Computed values

Q: What does r²SCAN with half a core hole give for an O atom (neighbours Ga at 1.84 Å (which has 4 O), In at 2.09 Å (5 O), In at 2.10 Å (4 O)) in a-InGaZnO$_{4}$ (low density, 5.53 g/cc) (non-defective cell, melt-quench realization 3, spectrum broadened by 1 eV, photon energies calibrated using the experimental ZnO peak) (remark: not checked against measurements; a learned potential made the glass)?
A: The O K-edge XAS cross section at the maximum of the sole peak is 1.46 Mb.